DFT results

r2SCAN+rVV10 gives the (10$\bar{1}$0) Sb$_{2}$SrZn$_{2}$ surface (No. 164) (top layer half a plane of Sr, then ZnSb) a surface relaxation Δz of the outer Sr atoms (relative to the slab center, outward positive) of -0.20 Å. r2SCAN gives the (0001) surface of Ti6O (P-31m) (ending in half a plane of O over 3 Ti) an isotropic surface stress f (tensile positive) of 0.7 N/m. r2SCAN predicts that the (0 1 1) CuNi$_{3}$Y$_{4}$ surface (No. 25) (top layer Y, then Ni, Ni, Y and Y) has an E$_{vac}$ − E$_{F}$ of 3.4 eV. r2SCAN+rVV10 predicts that an excess electron self-trapped as a small polaron in AlSb (remark: no self-trapped carrier was found) has a self-trapping energy of 0.00 eV. r2SCAN predicts that the (0 0 1) OSc$_{3}$Y surface (No. 14) (top layer 0.5 Y (out of YSc), then Y$_{0.5}$Sc (out of YSc), Sc$_{2}$O, Sc$_{2}$O, YSc, YSc and Sc$_{2}$O) has a surface energy σ of 1.4 J/m2. HSE06 gives the (0 0 1) Cu$_{2}$Lu$_{2}$O$_{5}$ surface (No. 33) (top layer half a plane of O, then Cu, from the bulk band edges) an ionisation energy of 7.0 eV. r2SCAN predicts that the (1 1 0) fluorite-type BaF$_{2}$ surface (top layer BaF$_{2}$, then BaF$_{2}$) has an occupied surface-state level above the bulk VBM of 0.38 eV and an isotropic surface stress f (tensile positive) of 0.2 N/m. HSE06 predicts that a randomly mixed alloy of Cd$_{x}$Zn$_{1-x}$Te (x = 0.371) (No. 216) has a theoretical band gap of 2.0 eV. r2SCAN gives the (1 1 2) Au$_{3}$Ge$_{4}$La$_{2}$Pd surface (No. 99) (top layer half a plane of Au, then PdGe) an E$_{vac}$ − E$_{F}$ of 4.1 eV. HSE06 gives a silicon vacancy defect in Li$_{2}$O$_{4}$Rb$_{2}$Si (No. 2) (remark: further charges may be stable) an E(1-/2-) - E$_{VBM}$ of 2.85 eV, an E$_{CBM}$ - E(1-/2-) of 2.88 eV, an E(2-/4-) - E$_{VBM}$ of 4.72 eV and an E$_{CBM}$ - E(2-/4-) of 1.01 eV. r2SCAN+rVV10 gives a randomly mixed alloy of Cd$_{x}$Zn$_{1-x}$Se (x = 0.629) (No. 216) a mixing enthalpy of 9.8 meV atom⁻¹, a mixing enthalpy interaction parameter of 0.084 eV per shared site, a density of 5.56 g/cm^3 and a relative volume deviation from Vegard's law of -0.3 %. HSE06 gives the (113) surface of Cu2CdSiTe2Se2 (Fmm2) (ending in Cu over Se, from the bulk band edges) a conduction band minimum below the vacuum level of 4.3 eV. r2SCAN+rVV10 with HSE06 band edges predicts that a substitutional carbon impurity at the phosphorus site in HgIn$_{4}$P$_{4}$S (No. 160) (site 3a at 0 0 0.25) has an E(0/1-) - E$_{VBM}$ of 0.04 eV and an E$_{CBM}$ - E(0/1-) of 1.13 eV. r2SCAN gives a pair made of a substitutional hafnium impurity at the aluminum site and an oxygen vacancy defect in corundum (Al$_{2}$O$_{3}$) an E$_{rel}$ (lowest found at r = 3.22 Å, q = +3, zero at the nearest pair) of -0.35 eV, an E$_{rel}$ (lowest found at r = 3.43 Å, q = +3, zero at the nearest pair) of -0.36 eV, an E$_{rel}$ (lowest found at r = 3.56 Å, q = +3, zero at the nearest pair) of -0.36 eV, an E$_{rel}$ (lowest found at r = 3.86 Å, q = +3, zero at the nearest pair) of -0.37 eV, an E$_{rel}$ (lowest found at r = 4.16 Å, q = +3, zero at the nearest pair) of -0.53 eV and an E$_{rel}$ (lowest found at r = 4.33 Å, q = +3, zero at the nearest pair) of -0.53 eV. r2SCAN gives the (0001) CInTiV surface (No. 164) (top layer V, then C) an E$_{vac}$ − E$_{F}$ of 4.7 eV. HSE06 predicts that a pair made of a beryllium vacancy defect and a beryllium vacancy defect in bromellite (BeO) (remark: v_Be–v_Be(+2) can rearrange into a lower defect; v_Be–v_Be can rearrange into a lower defect) has a spin magnetic moment in the +2 charge state of 6 μ_B.